Within DFT-r2SCAN, Nb4FeC2 (niobium iron carbide) [Cmcm] is found to have a principal component of the electric field gradient at the iron site of -3.58 ×10²¹ V/m², an EFG asymmetry (Fe) of 0.43, a principal component of the electric field gradient at the carbon site of -0.35 ×10²¹ V/m² and an EFG asymmetry (C) of 0.10. americium [Fm-3m] was studied in DFT-r2SCAN, where its closest Am–Am contact distance equals 3.63 angstrom. VCoPd intermetallic [C2/m] was studied in DFT-r2SCAN, where its C11 equals 336 GPa, its C12 equals 153 GPa, its C13 equals 152 GPa, its C22 equals 245 GPa, its C23 equals 182 GPa and its C33 equals 295 GPa. CaInF5 [C2/c] was studied in DFT-r2SCAN, where its principal component of the electric field gradient at the calcium site equals -3.07 ×10²¹ V/m², its EFG asymmetry (Ca) equals 0.07, its absolute value of eQV_zz/h at the calcium nucleus equals 3.03 MHz, its highest ν_NQR(Ca) equals 0.648 MHz, its principal component of the electric field gradient at the indium site equals 10.6 ×10²¹ V/m² and its EFG asymmetry (In) equals 0.59.